Calculated properties

- non-crystalline Ga-Zn oxide of metal composition Ga:Zn = 1:5, Zn atom (bonded to 4 O; 3.13 Å from the defect) at an O vacancy (charge +2; the missing O was bonded to 1 Ga and 2 Zn; nearest metals Zn at 1.8 Å, Zn at 1.8 Å, Ga at 2.9 Å, Zn at 3.1 Å and Zn at 3.5 Å): HSE06 on r2SCAN geometries (remark: such values missed their lab check; a learned potential made the glass) C_Q(⁶⁷Zn) -19.9 MHz